First-principles data

When Ag12Zn3In in P4/mmm is calculated with DFT (r2SCAN), the colour parameter L* is 93, the CIE a* is -1, the yellowness (b*) is 4 and the chroma C* is 4.
We ran DFT (r2SCAN) on Hf4TiPd in P4/mmm and found that its net spin moment is 0.0 μB per atom.